Simulation summary

| formula | space group | system | method | nearest-neighbour distance of Ta in the bulk, charge state 0 [Å] | Lowdin charge of Ta, bulk defect in charge state 0 [e] | Hirshfeld-projected atomic moment of tantalum in the bulk for defect charge 0 [Bohr magnetons] | defect-induced volume change upon relaxation in the bulk, charge 0 [Å3] |
|---|---|---|---|---|---|---|---|
| Si | Fd-3m | Ta on Si's site at the 90° Shockley partial, Burgers vector 1/6⟨112⟩, line along ⟨110⟩, glide plane (111), core structure: glide set, with the double-period reconstruction, one defect per 15.4 Å of line | r²SCAN | 2.50 | 0.65 | 0.65 | 9.9 |